DFT results

HSE predicts that Ru3Zn (P4/mmm, no. 123) has a volume of 13 Å³ per atom. r²SCAN gives Ni3Ga (Pm-3m) a volume of 11 Å³ per atom.